First-principles data

formula & symmetry & system & theory & result \\
\hline
Mn$_3$Al$_{10}$ & P6$_3$/mmc & Ni incorporated on the Al sublattice (12-fold site), 1 of 20 replaced & PBEsol & a-axis lattice constant 7.392 Å; c 7.776 Å; mean dopant–neighbour distance over the 12 closest atoms 2.496 Å; volume change per atom -0.918 % \\
Sr$_4$IrAu & P4/mmm & - & PET-OMat-S (machine-learned potential) & lowest Γ-point phonon frequency excluding acoustic modes (imaginary reported as negative) 24.09 cm-1 \\
HfTe$_2$ & P6$_3$mc & neutral O in an interstitial position, 24-atom supercell & r2SCAN+rVV10 & electronic density of states near the Fermi level (within about 0.4 eV) 0.130 states/eV per atom \\
SnPt$_2$STe$_4$Se & Cm & - & PBEsol & a-axis lattice constant 20.53 Å; lattice constant b 3.978 Å; density 8.537 g cm⁻³; avg. NN distance r$_{NN}$ 2.596 Å; lattice angle β of the conventional cell 90.99 °; average distance between Pt and its 6 nearest neighbours 2.615 Å \\